Simulation summary

| Formula | Symmetry | Case | Functional | Remark | Result |
|---|---|---|---|---|---|
| In on W's site in free-standing monolayer 2H-WS2 | - | - | rev-vdW-DF2 | such values missed their lab check | (0/-1) charge transition level below the CBM 0.87 eV |
| non-crystalline In–Ga–Zn oxide with [In]:[Ga]:[Zn] = 2:3:1 | - | Ga atom (bonded to 4 O; 3.31 Å from the defect) at an O vacancy (charge +2; the missing O was bonded to 2 In, 1 Ga and 1 Zn; nearest metals In at 2.1 Å, Ga at 2.2 Å, In at 2.3 Å, Zn at 2.6 Å and In at 3.2 Å) | HSE06 on r2SCAN geometries | such values missed their lab check; a learned potential made the glass | C_Q (e²qQ/h) of ⁷¹Ga -13.1 MHz |
| the aqueous oxidation of the Si-H bond of SiF3-H by H2O2 with HCl | - | 3 further explicit waters, etchant at 1 mol/L, its parts already together, multistep oxidation | LC-ωPBE-D3(BJ)/SMD//B3LYP-D4 | this method missed its lab check; the change with temperature is unreliable | log₁₀(k_TST/s⁻¹) per bond (80 °C, [preassociated etchant] = 1 M) -5.1 |
| 4H-SiC | - | complex formed by Al replacing Si and Al replacing Si, kk configuration on Si sites, total magnetic moment 2 μ_B for q = 0 and 1 μ_B for q = -1, metastable configuration for q = -1 | r²SCAN | the spin is unsure; a lower electronic state was found; such energies were too low in their lab check | photon energy of vertical emission on electron capture at charge 0, if radiative 2.41 eV; vertical excitation energy from the VBM to the defect level, initial charge state 0 0.20 eV |
| single Ir atom adsorbed at the B step edge (triangular microfacet) of Pd(111) | - | - | transition-state theory on PBEsol | the same calculation in r2SCAN+rVV10 missed its lab check on barriers; the adatom is metastable, as it's lower once it enters or rearranges the surface | downhill hop rate across the step edge, per path, 25 °C 0.022 s⁻¹; downhill hop rate across the step edge, per path, 100 °C 14 s⁻¹; downhill hop rate across the step edge, per path, 250 °C 22000 s⁻¹; downhill hop rate across the step edge, per path, 400 °C 1.3e+06 s⁻¹ |
| (101) surface of α-cristobalite SiO2 with 4.9 chlorine atoms per square nanometer | - | etch step (*O)3SiCl + HF(g) + H2O(g) → (*O)2SiClF + *OH + H2O(g) (HF breaking the Si-O back bond, with H2O as the proton's relay), periodic slab with a lateral area of 1.63 nm² | HSE06-D3(BJ)//r2SCAN+rVV10 | not checked against measurements | energy of co-adsorption of both molecules prior to reaction (exothermic negative) -0.71 eV; reaction energy ΔEr (free reactants → free products) 0.64 eV; ΔE on going from isolated reactants to isolated products at the preferred site among those tested -0.22 eV |
| alpha-Al2O3 | R-3c | Ca on Al's site next to Zr on Al's site, charge +1, spin 1/2, about C1 symmetry, nucleus: Al with 6 O at 1.80 to 2.01 Å, 1.97 Å from the atom with the most spin | HSE | the isotropic part lacks core polarization | isotropic hyperfine parameter a for ²⁷Al -15.7 MHz; ²⁷Al anisotropic hyperfine constant b (A∥ = a + 2b) -0.57 MHz |
| reaction AlH3(N(CH3)3)* → AlH2(N(CH3)3)* + H* on Al/Ni-terminated NiAl(110) precovered with 0.6 iPr-amd per nm² | - | 1.64 nm² cell, iPr-amd: N,N'-diisopropylacetamidinate | optB88-vdW//rev-vdW-DF2 | the same calculation in rev-vdW-DF2 missed its lab check on clean surfaces' barriers; the clean surface's cell may differ in width | ΔΔE_TS (covered − clean, each vs. gas phase) -0.02 eV |
| SiH3CH3* dissociation into SiH2CH3* and H* on the Si-terminated (112) surface of tetragonal MoSi2 with 12.1 preadsorbed O atoms per nm² | - | simulation cell of 1.24 nm² in the surface plane | RPBE//rev-vdW-DF2 | the layer has a lower arrangement that the search missed; the surface itself rearranges; may include a further rebuilding of the surface | transition-state energy relative to the gas-phase reactant 1.44 eV |
| Si at the symmetric Σ11 (332)[1-10] tilt GB in face-centered cubic Cu | - | substitutional (Cu replaced), solute loading 3.34 atoms per nm² | PBEsol + Landauer transport | the same calculation in r2SCAN missed its lab check on pure metals' clean boundaries; may not be converged | solute-induced increase in specific grain boundary resistance 0.079 fΩ m²; ASR (area-specific resistance) 0.261 fΩ m²; R̄ 22.7 %; Landauer conductance per unit area 0.8681 ×10¹⁵ S/m² |
| reactant complex of the gas-phase abstraction Rh(MeCp)(chd) + O → Rh(cyclo[C(CH2)CHCHCHCH])(chd) + OH | - | triplet; chd: 1,3-cyclohexadiene | PW6B95-D3(BJ)//ωB97X-D3(BJ) | not checked against measurements | enthalpy relative to the separated reactants at 298 K -181.4 kJ mol⁻¹ |
| β-Si3N4(0001) with 6.0 NH2 and 6.0 NH per nm² | - | band of the rock of NH2 bonded to Si (2 modes per cell) at the reacting site after the step N-H* + Si(nPr)(OMe)3 → N-Si(nPr)(OMe)2* + MeOH, 1.5 nm² cell | rev-vdW-DF2 | such values missed their lab check in r2SCAN+rVV10; the product may have lower forms | intensity-weighted average harmonic wavenumber 900 cm-1 |
| the reactant complex of the gas-phase protolysis NbH3Cp2 + HCl → NbH3CpCl + CpH | - | singlet | PW6B95-D3(BJ)//ωB97X-D3(BJ) | not checked against measurements | enthalpy relative to the separated reactants at 298 K -29.1 kJ mol⁻¹ |
| threefold-coordinated Si atom (Si_2O≡Si•) near the interface of La-doped HfO2/SiO2 on Si(001) | - | 0.5 Å into the Si from interface 1, the upper (001) face of Si against SiO2, total charge 0, reaction: Si-H → bare Si + H in a nearby bond | HISS | one path at one site in one model; the same calculation in HSE06 missed its lab check | energy barrier from the initial state to the transition state 3.19 eV; reverse reaction barrier 0.70 eV; energy of the final state relative to the initial state 2.50 eV |
| aqueous equilibrium [Hg(CH3N5)(OH)(H2O)2]⁺ + CH2N5⁻ ⇌ [Hg(CH2N5)2(H2O)3] | - | ligand, in any protonation state: 5-aminotetrazolate | ωB97M-V/SMD//B3LYP-D4 with 12 explicit outer waters | this method missed its lab check; the method's mean absolute error on like measurements is 2.5 log units | log10 of the association constant at 25 °C 9.8; ΔG°_rxn(25 °C) -56.1 kJ mol⁻¹ |
| a shorted capacitor of wurtzite Ga0.67Sc0.33N (0001) between Al-ended RuAl(001) electrodes | - | 8 cation planes thick, ordered alloy with zigzag chains of the rarer cation, CsCl-type RuAl strained to fit the film, abrupt single-domain model, planes counted from the interface that the polarization points away from | r2SCAN+rVV10 | not checked against measurements | average cation Bader charge in cation layer 1 1.67 e; average cation Bader charge in cation layer 2 1.69 e; average cation Bader charge in cation layer 3 1.70 e; average cation Bader charge in cation layer 4 1.70 e; average cation Bader charge in cation layer 5 1.70 e; average cation Bader charge in cation layer 6 1.69 e |